As measured, LaZnPO (P4/nmm) has a band gap of 1.5 eV (approximate). As measured, LaZnPO (phase not stated) has an optical gap of 1.7 eV (direct allowed; weak absorption tail below 3 eV, assigned with bulk data and calculations, optical absorption). HSE06 gives LaZnPO (R-3m, rhombohedral) a calculated minimum direct band gap of 1.99 eV, a calculated energy gap including spin-orbit interaction of 1.96 eV, a mass per unit volume of 5.64 g/cc and a decomposition energy (negative if stable) of -106 meV atom⁻¹.
r²SCAN+rVV10 gives the (112) surface of In3SbSe2 (I4/mmm) a surface energy per unit area of 0.51 J/m^2.